Ba$_2$Pd$_2$SiGe$_5$ (Amm2, orthorhombic)
functional: HSE06
calculated electronic band gap: 0.00 eV

WO$_3$ (Pm$\bar{3}$m, cubic), +1.2% biaxial strain parallel to (111)
functional: SevenNet-l3i5 (machine-learned potential)
remark: without LO-TO splitting
highest optical phonon frequency at Γ: 583 1/cm

3C-AlN
functional: M08-SO
calculated electronic band gap: 7.21 eV
measured: band gap 5.34 eV (zinc blende, indirect)

Zr$_2$TiCo$_6$Sn$_3$ (Immm, orthorhombic)
functional: r2SCAN
density of electronic states g(E) within roughly 0.4 eV on either side of the Fermi level: 0.270 states/eV per atom
spin polarization P close to the Fermi level: 51.19 %
maximum spin magnetic moment on a single atom: 1.253 μ_B

MgCd2Sc6Zn3 (Cmmm)
functional: r2SCAN
average distance d$_{avg}$ from Cd to the 14 nearest atoms: 3.233 angstrom

InGa$_5$Sb$_4$As$_2$ (P1, triclinic)
functional: r2SCAN
lowest zone-centre optic mode frequency (negative when imaginary): 46.82 1/cm

Ba$_8$Ge$_2$AsP (I4/mmm, tetragonal)
functional: SCAN
calculated electronic band gap: 0.00 eV

Ga$_2$AlP$_3$ (I$\bar{4}$m2, tetragonal), +1.5% biaxial strain parallel to (001)
functional: PBEsol
volume: 20.5 A^3/atom

Pb$_2$Cd$_2$SSe$_3$ (R3m, rhombohedral), lattice parameters set to Sn$_2$Cd$_2$SSe$_3$ values
functional: HSEsol
calculated E$_g$^dir: 1.058 eV

Hf2ZrTiO8 (Cmm2), +1.2% biaxial strain in the (001) plane
functional: PBEsol
static relative permittivity: 81.7

Al8AsN7 (F-43m)
functional: SCAN+rVV10
volume: 11.6 A^3/atom

W$_2$CoNi (Pmm2, orthorhombic)
functional: HSE06
bulk modulus B$_0$: 303 GPa